crystal & symmetry & case & functional & remark & result \\
\hline
Cs$_3$H$_2$I & P$\bar{3}$m1, No. 164 & - & r²SCAN & - & ω$_{max}$(Γ) of the simulation cell 619.2 cm-1 \\
mercury cadmium selenide HgCd$_2$Se$_3$ & Cc, No. 9 & - & PET-OMat-S (machine-learned potential) & - & ω$_{max}$(Γ) of the simulation cell 175.3 cm-1 \\
InGa3O6 & Cm & - & HSE & - & ω$_{max}$(Γ) of the simulation cell 750.5 cm-1 \\
Sr2WO5 & C2/c & +1.2% biaxial strain in the (001) plane & PET-OMAD-S (machine-learned potential) & - & ω$_{max}$(Γ) of the simulation cell 877.0 cm-1; strain energy 1.961 meV atom⁻¹; average in-plane stress (tensile positive) 1.735 GPa \\
Cu$_2$AgC$_3$N$_3$S$_3$ & Cm, No. 8 & - & HSE & - & ω$_{max}$(Γ) of the simulation cell 2270 cm-1; alloy formation enthalpy from the R3m parent compounds CuCNS and AgCNS 2.860 meV atom⁻¹ \\
Ba$_4$SiGeO$_8$ & Pmn2$_1$, No. 31 & - & rigid-ion Morse (force field) & - & ω$_{max}$(Γ) of the simulation cell 903.0 cm-1 \\
Ga$_4$Al$_2$Sb$_5$As & C222, No. 21 & - & PET-MAD-S 1.6 (machine-learned potential) & - & ω$_{max}$(Γ) of the simulation cell 267.1 cm-1 \\
Mg$_4$TeS$_3$ & Cm, No. 8 & - & r²SCAN & - & ω$_{max}$(Γ) of the simulation cell 344.5 cm-1; alloy formation enthalpy from the P63mc parent compounds MgTe and MgS 49.95 meV atom⁻¹ \\
BiPTe$_2$Br$_2$ & Pm, No. 6 & - & PET-OMat-S+D3(BJ) (machine-learned potential) & - & ω$_{max}$(Γ) of the simulation cell 287.8 cm-1 \\
lutetium scandium boride LuSc$_3$B$_8$ & P6/mmm, No. 191 & - & HSE & doubtful & ω$_{max}$(Γ) of the simulation cell 814.6 cm-1 \\
indium tin bromide InSnBr$_3$ & C2/m, No. 12 & - & HSE & - & ω$_{max}$(Γ) of the simulation cell 174.1 cm-1 \\
Cu4TiTe2S2 & Fmm2 & - & r²SCAN & - & ω$_{max}$(Γ) of the simulation cell 379.9 cm-1; alloy formation enthalpy from the I$\bar{4}$2m parent compounds Cu$_4$TiS$_4$ and Cu$_4$TiTe$_4$ 40.72 meV atom⁻¹ \\
CaSO$_2$ & Aea2, No. 41 & - & Hartree-Fock & - & ω$_{max}$(Γ) of the simulation cell 973.0 cm-1 \\
BaGa$_2$S$_2$Te$_2$ & Cccm, No. 66 & - & r²SCAN & - & ω$_{max}$(Γ) of the simulation cell 355.4 cm-1 \\
cadmium mercury sulfide CdHgS$_2$ & C2, No. 5 & - & PET-OMat-S+D3(BJ) (machine-learned potential) & - & ω$_{max}$(Γ) of the simulation cell 319.5 cm-1; alloy formation enthalpy from the P3221 parent compounds HgS and CdS 14.40 meV atom⁻¹ \\
Ge$_4$Se$_3$S & Pm, No. 6 & - & r2SCAN+rVV10 & - & ω$_{max}$(Γ) of the simulation cell 298.8 cm-1; alloy formation enthalpy from the Pnma parent compounds GeSe and GeS 4.398 meV atom⁻¹ \\